At the HSE (32% exact exchange) defect energies with charge neutrality level, 30%-Al AlGaN with Si doping of 10^19.45/cm³ at a growth temperature of 1150 °C and a relative chemical potential Δμ(N) of −1 eV shows a log10 electron carrier concentration (cm^-3) of 19.33 and a thermodynamic supersaturation of the donor impurity of 0.460 eV.
At the VASP (PBEsol, Makov-Payne) level, 10^17.7 cm⁻³ Si in AlGaN with 88% Al, grown at 1300 °C and Δμ(N) = −1 eV shows a log10 electron carrier concentration (cm^-3) of 17.49, a base-10 logarithm of the number of fixed negative charges per cubic centimeter of 16.7 and a thermodynamic supersaturation of the donor impurity of -0.826 eV.